Simulation summary

rhombohedral SbTlF₆ (R3̄) | SevenNet-l3i5 (machine-learned potential) | G_Hill: 2.58 GPa | VRH Young's modulus: 6.25 GPa | C11: 6.63 GPa | C12: -0.38 GPa | C13: 3.66 GPa | C33: 9.94 GPa
trigonal Y₃SeS₂ (P3̄m1) | PET-OMAD-S (machine-learned potential) | G_Hill: 38.82 GPa | VRH Young's modulus: 101.9 GPa | C11: 141.1 GPa | C12: 49.61 GPa | C13: 79.08 GPa | C33: 117.4 GPa
orthorhombic TiGe₃O₈ (C222) | r2SCAN | G_Hill: 84.15 GPa | VRH Young's modulus: 221.0 GPa | highest zone-center phonon frequency of the computed cell: 840.1 cm-1 | ΔE_mix vs. I41/amd TiO₂ and I41/amd GeO₂: 15.78 meV/atom | νH: 0.313 | polycrystalline longitudinal sound velocity: 7.790 km/s
monoclinic AgYS₂ (P2/m) | PET-OMat-S (machine-learned potential) | G_Hill: 23.69 GPa | VRH Young's modulus: 62.15 GPa | νH: 0.312 | polycrystalline longitudinal sound velocity: 4.343 km/s | polycrystalline transverse sound velocity: 2.272 km/s | Debye temperature from elastic wave velocities: 263.8 K
Sn6S2SeTe3 (C2/m) | PBEsol | G_Hill: 30.53 GPa | VRH Young's modulus: 76.65 GPa | νH: 0.256 | polycrystalline longitudinal sound velocity: 3.871 km/s | polycrystalline transverse sound velocity: 2.218 km/s | Debye temperature from elastic wave velocities: 242.7 K
Mg4As2O (I4/mmm) | PBEsol | G_Hill: 48.67 GPa | VRH Young's modulus: 121.4 GPa | C11: 156.2 GPa | C12: 28.37 GPa | C13: 52.50 GPa
hexagonal Al₃Cu₂PtZr₃ (P6̄2m) | EAM (force field) (remark: doubtful: it relaxed to a cell whose proportions differ from the given one's by over 8%) | G_Hill: 20.88 GPa | VRH Young's modulus: 58.98 GPa | C11: 142.6 GPa | C12: 108.9 GPa | C13: 100.4 GPa | C33: 117.1 GPa
As2S2Se (R-3m) | rev-vdW-DF2 | G_Hill: 29.28 GPa | VRH Young's modulus: 71.86 GPa | C11: 118.3 GPa | C12: 33.47 GPa | C13: 23.63 GPa
cubic RhIr₆Ti (Fm3̄m) | PET-OMat-S (machine-learned potential) | G_Hill: 173.7 GPa | VRH Young's modulus: 436.5 GPa | C11: 465.0 GPa | C12: 215.6 GPa | C44: 216.9 GPa | νH: 0.257
monoclinic SnLi₂Na₂O₄ (C2/m) | MACE-MPA-0 (machine-learned potential) | G_Hill: 38.10 GPa | VRH Young's modulus: 94.62 GPa | νH: 0.242 | polycrystalline longitudinal sound velocity: 5.587 km/s | polycrystalline transverse sound velocity: 3.260 km/s | Debye temperature from elastic wave velocities: 464.1 K
tetragonal CaSrSi (P4₂/mmc) | PBEsol | G_Hill: 18.86 GPa | VRH Young's modulus: 47.80 GPa | C11: 60.53 GPa | C12: 28.90 GPa | C13: 14.01 GPa | C33: 72.97 GPa
AlSbSiSe (P3m1) | MACE-MPA-0+D3(BJ) (machine-learned potential) | G_Hill: 13.72 GPa | VRH Young's modulus: 34.61 GPa | C11: 76.39 GPa | C12: 23.22 GPa | C13: 13.04 GPa | C33: 19.00 GPa
orthorhombic RhCuMo₂ (Pmm2) | PET-OMat-S (machine-learned potential) | G_Hill: 71.34 GPa | VRH Young's modulus: 193.3 GPa | νH: 0.355 | polycrystalline longitudinal sound velocity: 5.521 km/s | polycrystalline transverse sound velocity: 2.619 km/s | Debye temperature from elastic wave velocities: 361.4 K
tetragonal Al₄Ta₂Zr (I4/mmm) | HSE06 | G_Hill: 102.0 GPa | VRH Young's modulus: 248.1 GPa | C11: 253.4 GPa | C12: 106.1 GPa | C13: 73.71 GPa | C33: 295.1 GPa
trigonal ordered HgS₀.₆₂₅Te₀.₃₇₅ (P3m1) | PET-MAD-S 1.6 (machine-learned potential) | G_Hill: 13.74 GPa | VRH Young's modulus: 37.52 GPa | C11: 65.70 GPa | C12: 38.21 GPa | C13: 32.67 GPa | C33: 79.53 GPa
AgAl3Sb2Te2 (P-4m2) | PET-MAD-S 1.6 (machine-learned potential) | G_Hill: 21.31 GPa | VRH Young's modulus: 55.60 GPa | C11: 80.33 GPa | C12: 22.35 GPa | C13: 38.08 GPa | C33: 69.91 GPa
triclinic AgCuBa₂O₈ (P1) | LC-ωPBE | G_Hill: 21.24 GPa | VRH Young's modulus: 56.86 GPa | highest zone-center phonon frequency of the computed cell: 1339 cm-1 | ΔE_mix vs. P1̄ BaCuO₄ and P1̄ BaAgO₄: 4.760 meV/atom | νH: 0.339 | polycrystalline longitudinal sound velocity: 4.034 km/s
rhombohedral ordered CGe₀.₅Si₃.₅ (R3m) | SevenNet-0 (machine-learned potential) | G_Hill: 39.04 GPa | VRH Young's modulus: 103.0 GPa | C11: 131.2 GPa | C12: 57.01 GPa | C13: 76.46 GPa | C33: 197.2 GPa
monoclinic Ti₂Zr₄O₃ (C2/m) | SevenNet-0 (machine-learned potential) | G_Hill: 53.75 GPa | VRH Young's modulus: 148.8 GPa | highest zone-center phonon frequency of the computed cell: 431.3 cm-1 | ΔE_mix vs. P3̄m1 Ti₂O and P3̄m1 Zr₂O: -49.77 meV/atom | νH: 0.384 | polycrystalline longitudinal sound velocity: 6.588 km/s
hexagonal BaPdAs (P6̄m2) | PET-OMAD-S (machine-learned potential) | G_Hill: 18.83 GPa | VRH Young's modulus: 51.21 GPa | C11: 101.0 GPa | C12: 75.95 GPa | C13: 34.79 GPa | C33: 76.15 GPa
trigonal Ti₂Si₃C₅ (P3m1) | PET-MAD-S 1.6 (machine-learned potential) | G_Hill: 113.4 GPa | VRH Young's modulus: 282.9 GPa | C11: 373.6 GPa | C12: 94.73 GPa | C13: 85.30 GPa | C33: 403.7 GPa
orthorhombic CdBe₂S₂Se (Cmc2₁) | PET-OMat-S (machine-learned potential) | G_Hill: 36.81 GPa | VRH Young's modulus: 94.36 GPa | νH: 0.282 | polycrystalline longitudinal sound velocity: 5.443 km/s | polycrystalline transverse sound velocity: 3.000 km/s | Debye temperature from elastic wave velocities: 376.3 K
rhombohedral Cu₃Mg₂S₄Te (R3m) | MACE-MPA-0 (machine-learned potential) | G_Hill: 11.42 GPa | VRH Young's modulus: 31.83 GPa | C11: 74.66 GPa | C12: 47.48 GPa | C13: 30.99 GPa | C33: 79.25 GPa
tetragonal Bi₂O₂Se (I4/mmm), pressure: 10 GPa | r2SCAN | G_Hill: 52.78 GPa | VRH Young's modulus: 139.8 GPa | C11: 220.5 GPa | C12: 122.0 GPa | C13: 83.31 GPa [experimental value: Bi2O2Se (I4/mmm) at ambient pressure: Young's modulus = 59.9 GPa]